{"formula": "bare wurtzite ZnO(10-10)", "case": "ligand transfer O* + TiF4 → O-TiF3* + F*, which hands F to a top Zn atom (originally bonded to 3 O), 1.34 nm² cell", "xc": "r2SCAN+rVV10", "remark": "the saddle may be that of another motion", "TS Bader partial charge on the reacting Zn atom [e]": 1.33, "TS Bader partial charge on the reacting O atom [e]": -1.27, "TS Bader partial charge on the reacting Ti atom [e]": 2.37, "TS Bader partial charge on the reacting F atom [e]": -0.76}